Calculated properties

According to mBEEF, Zr2GaC [R-3m, No. 166] has a density of electronic states g(E) within roughly 0.4 eV on either side of the Fermi level of 0.340 states/eV per atom.
At the PBEsol level, HfZrPd12In2 [I4/mmm] shows a density of electronic states g(E) within roughly 0.4 eV on either side of the Fermi level of 0.458 states/eV per atom, a Voigt–Reuss–Hill shear modulus of 73.93 GPa, a Young's modulus (Voigt–Reuss–Hill average) of 195.6 GPa, a Γ-point frequency of the computational cell's topmost phonon branch of 210.5 cm-1, an alloy formation enthalpy from the P4/mmm parent compounds HfPd6In and ZrPd6In of -0.168 meV atom⁻¹ and a Voigt-Reuss-Hill Poisson ratio ν_VRH of 0.323.
According to PBEsol, La3Ga3Ge [Imm2, No. 44] has a density of electronic states g(E) within roughly 0.4 eV on either side of the Fermi level of 0.755 states/eV per atom.
At the r2SCAN level, a neutral Y vacancy defect (16-fold site) in Y3Fe8Ni [R-3m, No. 166] (36-atom cell) shows a density of electronic states g(E) within roughly 0.4 eV on either side of the Fermi level of 0.744 states/eV per atom, a spin polarisation of the electronic states near the Fermi level of -54.80 %, a net spin magnetic moment per cell of 57.71 μ_B and a largest single-site spin moment (m_max) of 2.798 μ_B.
According to PBEsol, Ti2Sn [Cmcm, No. 63] has a density of electronic states g(E) within roughly 0.4 eV on either side of the Fermi level of 1.091 states/eV per atom.
According to PBEsol, Fe2Ni5 [R-3m, No. 166] has a density of electronic states g(E) within roughly 0.4 eV on either side of the Fermi level of 1.262 states/eV per atom, a spin polarisation of the electronic states near the Fermi level of -44.78 % and a largest single-site spin moment (m_max) of 2.385 μ_B.
According to r2SCAN, a neutral Zn vacancy defect (site 1 of 2) in MgAgZn2 [I-4m2, No. 119] (32-atom cell) (remark: doubtful) has a density of electronic states g(E) within roughly 0.4 eV on either side of the Fermi level of 0.247 states/eV per atom.
At the PBEsol level, a Sb-for-P substitution in Ga2AlN2P [P63mc, No. 186] (1 in 6) shows a density of electronic states g(E) within roughly 0.4 eV on either side of the Fermi level of 0.102 states/eV per atom.
According to HSE06, Ga substituting for Si in Ti2SiGe3 [C222] (1 in 6) has a density of electronic states g(E) within roughly 0.4 eV on either side of the Fermi level of 0.304 states/eV per atom.
At the HSE06 level, Ni3B [Cmcm, No. 63] shows a density of electronic states g(E) within roughly 0.4 eV on either side of the Fermi level of 0.385 states/eV per atom.
According to HSE06, a neutral La vacancy defect in LaRuIn5 [P4/mmm, No. 123] (28-atom cell) has a density of electronic states g(E) within roughly 0.4 eV on either side of the Fermi level of 0.437 states/eV per atom.
At the PBEsol level, Rh2ZnSn4 [R-3m, No. 166] shows a density of electronic states g(E) within roughly 0.4 eV on either side of the Fermi level of 0.439 states/eV per atom.
At the PBEsol level, a neutral Ta vacancy in TaRuPtPd [Pmmm] (32-atom cell) shows a density of electronic states g(E) within roughly 0.4 eV on either side of the Fermi level of 0.819 states/eV per atom.
At the HSE06 level, BaIn4Ga3 [P4/mmm] shows a density of electronic states g(E) within roughly 0.4 eV on either side of the Fermi level of 0.289 states/eV per atom.
According to r2SCAN, an Y-for-Sc substitution in ScCu2O4 [C2/c, No. 15] (1 in 4) (remark: doubtful: the cells may differ in a second way, such as a distortion that only some of them made, so their differences needn't come from the stated change) has a density of electronic states g(E) within roughly 0.4 eV on either side of the Fermi level of 0.190 states/eV per atom.
At the WC level, a neutral Sn vacancy (site 1 of 3) in Sn3Si5Ge8 [R3m] (48-atom cell) shows a density of electronic states g(E) within roughly 0.4 eV on either side of the Fermi level of 0.155 states/eV per atom.
At the rev-vdW-DF2 level, a Cd-for-W substitution in WB [C2/c, No. 15] (1 in 14) shows a density of electronic states g(E) within roughly 0.4 eV on either side of the Fermi level of 0.377 states/eV per atom.
According to r2SCAN+SOC, ordered PtGe0.5Si0.5 [Pmc21, No. 26] has a density of electronic states g(E) within roughly 0.4 eV on either side of the Fermi level of 0.250 states/eV per atom.
According to HSE06, a neutral Au vacancy (5-fold site) in La2IrAu3Ga4 [P-4m2] (30-atom cell) has a density of electronic states g(E) within roughly 0.4 eV on either side of the Fermi level of 0.487 states/eV per atom.
According to r2SCAN, Sb substituting for S (site 2 of 3) in PtTa2S6 [C2/m] (1 in 18) has a density of electronic states g(E) within roughly 0.4 eV on either side of the Fermi level of 0.196 states/eV per atom.
At the r2SCAN level, a Pd-for-Ir substitution (site 3 of 4) in Hf2ZrIr9 [P4/mmm, No. 123] (2.78% Pd) shows a density of electronic states g(E) within roughly 0.4 eV on either side of the Fermi level of 0.683 states/eV per atom.
According to PBEsol, a neutral Sb antisite on the Ti site (site 1 of 2) in Ti4SiC2Sb [P-6m2, No. 187] (32-atom cell) has a density of electronic states g(E) within roughly 0.4 eV on either side of the Fermi level of 0.497 states/eV per atom.
According to PBEsol, CsRu2As2 [I4/mmm, No. 139] has a density of electronic states g(E) within roughly 0.4 eV on either side of the Fermi level of 0.737 states/eV per atom.
According to HSE06, PtNi7Ge5Si3 [Pm, No. 6] has a density of electronic states g(E) within roughly 0.4 eV on either side of the Fermi level of 0.218 states/eV per atom.
At the optPBE-vdW level, TaMo10 [C2/m] shows a density of electronic states g(E) within roughly 0.4 eV on either side of the Fermi level of 0.619 states/eV per atom.
According to r2SCAN-L, Ge substituting for C (site 3 of 3) in Zr2Ta3C5 [C2/m] (1 in 15) has a density of electronic states g(E) within roughly 0.4 eV on either side of the Fermi level of 0.289 states/eV per atom.
According to r2SCAN, Au2In3Sn [P-4m2] has a density of electronic states g(E) within roughly 0.4 eV on either side of the Fermi level of 0.329 states/eV per atom.
At the r2SCAN level, a neutral H interstitial defect in TiNbCo6 [Fm-3m, No. 225] (32-atom cell) shows a density of electronic states g(E) within roughly 0.4 eV on either side of the Fermi level of 0.902 states/eV per atom.
According to r2SCAN+SOC, Y2Zn3 [Cmcm, No. 63] has a density of electronic states g(E) within roughly 0.4 eV on either side of the Fermi level of 0.814 states/eV per atom.
According to OFR2, Al substituting for Sn in YRh2Sn [I4/mmm] (1 in 8) has a density of electronic states g(E) within roughly 0.4 eV on either side of the Fermi level of 0.443 states/eV per atom.
According to r2SCAN+rVV10, a neutral Ca self-interstitial in CaZn4Si3 [P4/mmm, No. 123] (32-atom cell) has a density of electronic states g(E) within roughly 0.4 eV on either side of the Fermi level of 0.197 states/eV per atom.
According to LDA, a Cd-for-Ti substitution (next to 9 Pd and 5 Ti) in Ti3Pd5 [P4/mmm, No. 123] (16.7% Cd) has a density of electronic states g(E) within roughly 0.4 eV on either side of the Fermi level of 0.676 states/eV per atom.